Simulation summary

crystal; symmetry; system; functional; conduction band minimum below the vacuum level [eV]
EuFCl(1 0 0) surface; P4/nmm, #129; 6.0 Å slab; PBEsol; 1.84
In5PAs2Sb2; I-4m2; (100) surface, 4.4 Å film; PBEsol; 3.88
CsCNSe(0 1 0) surface; Pnma, #62; 6.3 Å slab; WC; 1.08
GaBN₂(112̄0) surface; P3m1, #156; 4.3 Å slab; HSE06; 3.11